Simulation summary

compound; system; functional; remark; result
(101) face of α-cristobalite (SiO₂) bearing 4.9 single silanols (≡Si–OH) per square nanometre; "reaction In-O-H* + TiCl4 → In-O-TiCl3* + HCl (next cycle's ligand exchange; following O-H* + InMe3 → O-InMe2* + CH4 and then O-InMe2* + H2O → O-InMe(OH)* + CH4 and then O-InMe(OH)* + H2O → O-In(OH)2* + CH4; the grafted In is bonded to one O and one OH of the surface), 1.63 nm² cell"; RPBE//r²SCAN+rVV10; "r2SCAN+rVV10 missed its lab check on barriers; a lower path may exist; other bonds change too; the starting surface has a lower form"; "Ea (from the adsorbed state) 0.73 eV; ETS relative to the separated reactants 0.30 eV; back-reaction barrier from the surface-bound products 0.44 eV"
Ge(100) 2×1 with each dimer SH-capped on one atom and H-capped on the other, the SH-capped atoms all on the same side of the row; etch step (*Ge)2(*GeH)Ge(SH) + HF(g) + H2O(g) → (*Ge)2GeF(SH) + *GeH2 + H2O(g) (HF breaking the Ge-Ge dimer bond, with H2O as the proton's relay), at a site where one Ge atom starts bonded to S at 2.26, Ge at 2.45, Ge at 2.46, Ge at 2.50 Å, 1.28 nm² cell; RPBE//r²SCAN+rVV10; r2SCAN+rVV10 missed its lab check on barriers; "intrinsic activation energy (relative to the adsorbed reactant) 1.73 eV; TS energy relative to separated reactants 1.34 eV; energy barrier of the back reaction from the adsorbed products 1.06 eV"
Si(110), with one H on each top Si atom; etch step (*Si)(*SiH)2SiI + I2(g) → (*Si)(*SiH)SiI2 + *SiHI (I2 breaking the Si-Si chain bond), 1.25 nm² cell; rev-vdW-DF2//r²SCAN+rVV10; "r2SCAN+rVV10 missed its lab check on barriers; a lower path may exist"; "energy barrier from the adsorbed reactants to the transition state 2.39 eV; barrier height relative to the separated reactants 1.89 eV; reverse barrier 0.55 eV"
adsorbate-free β-Si₃N₄(0001); etch step NF3(g) → 3 F (each on 1 Si) + N (on 1 N), with the surface's Si-N parted, and Si-N and Si-N formed (NF3 breaking its N-F bond), 1.50 nm² cell; r²SCAN+rVV10; "not checked against measurements; no saddle was found; the barrier from the intact adsorbed state is unknown; the surface is metastable, as it has a lower form"; ΔE‡ relative to the initial state of the path 0.00 eV